DFT results

crystal; space group; functional; result
lithium neodymium germanide (LiNdGe); No. 189; r²SCAN; "nearest neighbours (Li–Ge) 2.76 Å; nearest neighbours (Nd–Ge) 3.06 Å"
GaGeSb; No. 164; r2SCAN+rVV10; "absorption of a small sphere in water (400 to 700 nm) 6.9 μm²/μm³; absorption of a small sphere in water (700 to 1350 nm) 2.1 μm²/μm³"
silver zirconium sulfide (Ag2ZrS3); No. 12; r²SCAN; elastic constant (C46) -3.2 GPa
barium zirconium sulfide (BaZr4S8); No. 166; r2SCAN+rVV10; "nearest neighbours (Zr–S) 2.57 Å; nearest neighbours (Ba–S) 3.10 Å"
CoEuOS; No. 186; r²SCAN; "interband ε2 (3 eV) 1.5; interband ε2 (5 eV) 4.4"
calcium yttrium nickel silicide (CaYNi4Si4); No. 123; r²SCAN; mean interband ε2 from 800 to 2500 nm 30
Ca12Zn6Sn intermetallic; No. 204; r²SCAN; "mean Bader charge (Ca) 1.22 e; mean Bader charge (Zn) -1.85 e; mean Bader charge (Sn) -2.92 e"
PtZn7; Fm-3m; r²SCAN; volume 14.0 Å³/atom